Calculated properties

Within r2SCAN, the (001) surface of Sr3LaZnRuO8 (space group Amm2) (remark: may be polar) is found to have a γ_surf of 0.94 J/m2.